Crystal  Case  Functional  Remark  Result
non-crystalline SiO2 with free OH at an areal density of 1.4 nm⁻²  etch step (*O)SiF3 + HF(g) → *OH + SiF4(g) (HF breaking the last Si-O back bond, with a neighbouring group of the surface as the proton's relay; once the site has reacted with 2 HF), at the Si that starts bonded to F at 1.56, F at 1.57, F at 1.58 and O at 1.59 Å, whose 1.59 Å bond breaks, 1.45 nm² cell  r²SCAN+rVV10  one patch of a glass that a learned potential made; one site of one small amorphous model; the saddle covers only a later part of the step; the surface is metastable, as it has a lower form  TS imag. freq. (lower limit) 1248 cm^-1
monoclinic HfO2  W_Hf–La_Hf, charge +1, atom: W with 7 O at 1.86 to 2.24 Å, part of the defect  r²SCAN ΔSCF  such values missed their lab check, which had only other elements  W 4f core-level binding energy shift relative to substitutional W on the Hf site in charge state +2 -0.34 eV; initial-state W 4f binding-energy shift with respect to the W_Hf defect with charge +2 -0.38 eV; W 4f XPS shift due to final-state effects (referenced to tungsten substituting for hafnium in the +2 charge state) 0.04 eV